HSE06-D3(BJ)//r2SCAN+rVV10 gives the reaction H2(g) + F* → H* + HF(g) (exchange with a surface group; the two bonds swap partners) at a surface Si atom on (111) face of silicon capped with fluorine atoms (cell cross-section 1.15 nm² parallel to the surface) (remark: not checked against measurements) an energy of adsorption before reaction, with negative values for bound states of -0.05 eV, a reaction energy ΔE, separated reactants → separated products of 0.73 eV, a reaction energy from separated reactants to adsorbed products, before desorption of 0.56 eV and an energy cost of desorbing the gaseous product from the surface of 0.17 eV.

ωB97M-V//r2SCAN+rVV10 predicts that the reaction O-SiMe3* + OH → O-SiMe2(OH)* + Me (ligand's substitution by a radical; following O-H* + SiMe3(NMe2) → O-SiMe3* + HNMe2; the grafted Si is bonded to one O of the surface) on α-cristobalite SiO2(101) terminated by 4.9 non-geminal single silanol groups per nm² (cell cross-section 1.63 nm² parallel to the surface) (remark: not checked against measurements) has an energy of adsorption before reaction, with negative values for bound states of -0.23 eV and an energy of reaction from isolated reactants to isolated products, at the best site identified of -2.01 eV.